{"formula": "aniline adsorbed on bare TiN(100)", "case": "molecular adsorption, coverage 0.86 nm⁻²", "xc": "r2SCAN+rVV10", "shortest N(adsorbate)-Ti(surface) bond length [angstrom]": 2.37, "largest C-N bond length change upon adsorption [angstrom]": 0.020}